r²SCAN gives orthorhombic Pd$_3$LaSi (space group Imma) a density of 8.23 g/cm³, an energy above competing phases of 83 meV/atom, a cohesive energy of 5.01 eV/atom and a states at Fermi level of 0.50 per eV per atom.

r²SCAN gives monoclinic GaCsS$_3$ (space group P2$_1$/c) a density of 3.32 g/cm³, an energy above competing phases of 7 meV/atom and a cohesive energy of 3.46 eV/atom.

r²SCAN gives trigonal WTaCN (space group P3m1) a density of 15.24 g/cm³, a cohesive energy of 7.75 eV/atom and a states at Fermi level of 0.065 per eV per atom.

r²SCAN predicts that orthorhombic RhFeB (space group Cmcm) has a density of 9.13 g/cm³, a cohesive energy of 5.58 eV/atom and a states at Fermi level of 0.588 per eV per atom.